Simulation summary

We ran PBEsol on VTaC₂ in R3m and found that its average DOS within approximately ±0.2 eV of the Fermi level is 0.545 states/eV per atom, its ⟨vF⟩ is 3.437 10⁵ m/s, its Voigt–Reuss–Hill shear modulus is 71.81 GPa, its VRH-averaged elastic modulus E is 194.4 GPa, its elastic stiffness constant C11 is 323.7 GPa and its elastic stiffness constant C12 is 177.9 GPa.